{"compound": "unsaturated bond on a Ga atom bonded to three N atoms, close to the interface of SiO₂ on the polar faces of Al₀.₂₅Ga₀.₇₅N", "system": "0.6 Å into the Al0.25Ga0.75N from interface 1, the metal face, (0001), of Al0.25Ga0.75N against SiO2, total charge 0, reaction: among the atoms of Ga-H + HF, a step that breaks Ga-H and F-H and forms Al-F and H-H", "method": "r²SCAN+rVV10", "remark": "one path at one site in one model; a more direct path may be much lower; an end point may not be fully relaxed; not checked against measurements", "transition state (TS) energy with the non-interacting neutral passivated defect and HF gas molecule as the reference [eV]": -0.75}